Computed values

Q: What does r2SCAN+U give for CuCoAlO4 in P4122?
A: The Pugh's ratio B/G is 2.36, the v_l is 7.73 km s⁻¹, the transverse elastic wave velocity v_t is 4.03 km s⁻¹, the average speed of sound is 4.50 km s⁻¹, the Debye temperature is 627 K and the minimum lattice thermal conductivity κ_min is 1.9 W/m-K.

Task: estimate the DFT (r2SCAN) result for YPt3Zn2 in P6_3/mmc (remark: metallic, and in good metals electrons carry most of the heat).
Answer: Pugh's ratio B/G 3.29, v_l 3.98 km s⁻¹, transverse elastic wave velocity v_t 1.85 km s⁻¹, average speed of sound 2.08 km s⁻¹, Debye temperature 242 K and minimum lattice thermal conductivity κ_min 0.65 W/m-K